Calculations on a neutral Br vacancy in a sheet of ZnBr2 (36-atom cell, Zn-rich) with PBEsol yield a formation energy of 2.42 eV.

With r2SCAN, we obtain for substitutional Bi on the Sb site in Cu2AgSbSe4 (I-42m, #121) (1 of 4 replaced) a lattice constant a of 5.842 Å, a c-axis lattice parameter of 11.42 Å, an average bond length at the dopant site (4 nearest neighbors) of 2.713 Å and a relative change in volume per atom of 0.861 %.

With PET-MAD-S 1.6 (machine-learned potential), we obtain for the (10-10) facet of CaSrGe (P-62m, #189) (20.8 Å thick film) a surface energy γ of 0.74 J m⁻².

With OFR2, we obtain for a neutral vacant Rh site in Rh2CaO6 (P-31m, #162) (27-atom supercell, referenced to the pure elements) (remark: doubtful: it includes the strain energy of another functional's geometry) a formation energy of 6.49 eV.

With HISS, we obtain for substitutional Zn on the In site in a sheet of ordered In0.5Ga0.5Te (1 of 9 replaced) (remark: doubtful) an electron affinity χ of 5.52 eV.

Calculations on ordered Li2Te0.25S0.75 (Pm-3m, #221) with LDA yield a theoretical band gap of 2.33 eV.

With r2SCAN+SOC, we obtain for the (11-20) facet of Pd5Pt (P-6m2, #187) (4.1 Å thick film) a WF of 4.72 eV.

Calculations on the (11-20) facet of InCa3O (P63/mmc, #194) (13.7 Å thick film) with HSE06 (remark: doubtful: it includes the strain energy of another functional's geometry) yield a surface energy γ of 0.87 J m⁻².